cubic Y$_2$O$_3$, defect pair of Zr replacing Y and Zr replacing Y, charge -1, spin 1/2, on the Y site with 6 O at a mean 2.28 Å and the Y site with 6 O at a mean 2.28 Å, about C1 symmetry, nucleus: O with 2 Zr at 2.16 to 2.33 Å and 2 Y at 2.27 to 2.30 Å, 2.16 Å from the atom with the most spin | r²SCAN on HSE06 geometries | quadrupole coupling eQVzz/h of ¹⁷O -0.86 MHz | net spin on the atom (in its Voronoi cell) 0.053 electrons
monoclinic HfO2 (P21/c), Ta on Hf's site next to interstitial H, charge +1, spin 1/2, about C1 symmetry, nucleus: Hf with 7 O at 2.04 to 2.24 Å, 3.41 Å from the atom with the most spin | HSE06 (remark: hardly checked against measurements for such a metal; this charge is never the stable one; the isotropic part lacks core polarization) | principal ¹⁷⁷Hf hyperfine value (smallest in size) 8.27 MHz | principal ¹⁷⁷Hf hyperfine value (middle in size) 8.69 MHz | principal ¹⁷⁷Hf hyperfine value (largest in size) 9.09 MHz